First-principles data

Q: What does r²SCAN+rVV10 give for the (1 0 0) surface plane of YNbSn (space group P4/nmm, No. 129) (thickness t = 8.3 Å) (remark: doubtful)?
A: The density of states within about 0.2 eV of the Fermi level is 0.678 states/eV per atom.